DFT results

| crystal | case | theory | remark | result |
|---|---|---|---|---|
| the gas-phase ligand exchange SiH3N(CH3)2 + In(CH3)3 → SiH2(CH3)(N(CH3)2) + InH(CH3)2 | - | ωB97X-D3(BJ) | - | entropy of reaction at 298 K and 1 bar -16.1 J/(mol K); zero-point energy correction to the reaction enthalpy -0.6 kJ mol⁻¹ |
| low-cristobalite SiO₂(101) with 4.9 single silanol groups per square nanometre | reaction O-H* + ReF6 → O-ReF5* + HF (first ligand exchange), 1.63 nm² cell | HSE06-D3(BJ)//r2SCAN+rVV10 | r2SCAN+rVV10 missed its lab check on barriers | activation barrier from the adsorbed state 0.68 eV; transition state energy with respect to the isolated reactants 0.32 eV; Eb,rev referenced to the adsorbed products 0.62 eV; overall activation energy, largest rise from any state to a later one, with desorption included 0.68 eV |
| Zn at the coincidence interface between Ru(0001) and bilayer graphene | one solute atom per 0.82 nm², matched at 13:16 surface cells, rotated by 13.9°, graphene strained by -1% and -1% | rev-vdW-DF2 | the same calculation in r2SCAN missed its lab check; an idealized interface, with no sites tried inside the graphene | segregation-induced change in the ideal work of separation per solute atom left on the graphene side (Rice-Wang, negative = embrittling) 1.59 eV |
| a bilayer of SnSSe (Se-Sn-S from the bottom) on SnSe2 in AbC AcB stacking | sites lettered from the bottom, anions in capitals, strained to a common lattice | optB86b-vdW | not checked against measurements; sensitive to the choice of valence shells | vdW gap d_vdW (atomic plane to atomic plane) 2.941 Å |